Se2 Sn1 Ta1 (P63/mmc), (11-20) slab, 5.1 Å thick by PET-OMat-S (machine-learned potential) -> surface formation energy 0.77 J m⁻²
La1 Mg1 Pd4 Sc2 (R-3m), (11-20) slab, 11.4 Å thick by BEEF-vdW -> N(E) within ~0.2 eV of E_F 0.740 states/eV per atom